Hf5N5Ti(100) surface (C2/m), 4.7 Å film by PBEsol → work function φ 3.37 eV
CaZn(110) surface (Pm-3m), 5.1 Å film by HSE06 → work function φ 3.06 eV